DFT results

## GaN2TiV2 [P63/mmc]
r2SCAN results
shear modulus G: 144 GPa
elastic modulus (E): 345 GPa

## O2RbSc2Sn [P-3m1]
r2SCAN results
shear modulus G: 52 GPa
elastic modulus (E): 131 GPa

## CdGeN2 [Pna21]
r2SCAN+rVV10 results
shear modulus G: 75 GPa
elastic modulus (E): 195 GPa

## IrMg2O16Pt2Ru3 [Imm2]
r2SCAN results
shear modulus G: 93 GPa
elastic modulus (E): 246 GPa

## O5SbV [P212121]
r2SCAN+U+rVV10 results
shear modulus G: 33 GPa
elastic modulus (E): 81 GPa

## Hf5O9S [Pca21]
r2SCAN results
shear modulus G: 92 GPa
elastic modulus (E): 237 GPa

## Au8BaCaGe8Sc6 [P3]
r2SCAN results
shear modulus G: 38 GPa
elastic modulus (E): 100 GPa

## CYb2 [P-3m1]
r2SCAN results
shear modulus G: 15 GPa
elastic modulus (E): 39 GPa

## SrRu2Ge2 [I4/mmm]
r2SCAN results
shear modulus G: 57 GPa
elastic modulus (E): 140 GPa

## B2 AlPt [Pm-3m]
r2SCAN results
shear modulus G: 38 GPa
elastic modulus (E): 107 GPa

## gallium iron oxide [P21/m]
r2SCAN+U results
shear modulus G: 68 GPa
elastic modulus (E): 179 GPa

## Ni2SbTi [Fm-3m]
r2SCAN results
shear modulus G: 38 GPa
elastic modulus (E): 107 GPa

## MoSeTe [P63mc]
r2SCAN+rVV10 results
shear modulus G: 33 GPa
elastic modulus (E): 80 GPa

## Na4Ga3Ge3O12(OH) [R3c]
r2SCAN results
shear modulus G: 19 GPa
elastic modulus (E): 52 GPa

## Bi3La5Ni [P-62m]
r2SCAN results
shear modulus G: 20 GPa
elastic modulus (E): 53 GPa

## Li3MgO5Ta [P-1]
r2SCAN results
shear modulus G: 68 GPa
elastic modulus (E): 169 GPa

## O6Sb2SnTe [C2/m]
r2SCAN results
shear modulus G: 13 GPa
elastic modulus (E): 31 GPa

## CaNb2Se4 [Pbcm]
r2SCAN+rVV10 results
shear modulus G: 39 GPa
elastic modulus (E): 100 GPa

## Zr4Cd2GaN2 [R3m]
r2SCAN results
shear modulus G: 71 GPa
elastic modulus (E): 180 GPa

## Al4CuFe3 [P4/mmm]
r2SCAN results
shear modulus G: 78 GPa
elastic modulus (E): 196 GPa

## B8F32GdLiMg2 [C2/m]
r2SCAN+rVV10 results
shear modulus G: 17 GPa
elastic modulus (E): 41 GPa

## NdAg2In [Fm-3m]
r2SCAN results
shear modulus G: 25 GPa
elastic modulus (E): 68 GPa

## ordered CoSb1.5As0.5 [P-1]
r2SCAN results
shear modulus G: 80 GPa
elastic modulus (E): 194 GPa

## SbSe6Zr2 [P-31m]
r2SCAN+rVV10 results
shear modulus G: 19 GPa
elastic modulus (E): 47 GPa

## Cu15O14(O2) [P-1]
r2SCAN+U+rVV10 results
shear modulus G: 43 GPa
elastic modulus (E): 117 GPa

## B4KO10Tl3Zn2 [P-1]
r2SCAN results
shear modulus G: 7 GPa
elastic modulus (E): 20 GPa

## V2W [Cmme]
r2SCAN results
shear modulus G: 68 GPa
elastic modulus (E): 187 GPa

## Er2Ru2Sn [C2/c]
r2SCAN results
shear modulus G: 42 GPa
elastic modulus (E): 111 GPa

## Ba8Ni3O24Ta4 [R-3m]
r2SCAN+U results
shear modulus G: 41 GPa
elastic modulus (E): 110 GPa

## O6TiV2 [P42/mnm]
r2SCAN+U results
shear modulus G: 125 GPa
elastic modulus (E): 322 GPa

## O2PTh2 [P-3m1]
PBEsol results
shear modulus G: 75 GPa
elastic modulus (E): 193 GPa

## CuIn10LiRh8 [P4/m]
r2SCAN+rVV10 results
shear modulus G: 40 GPa
elastic modulus (E): 109 GPa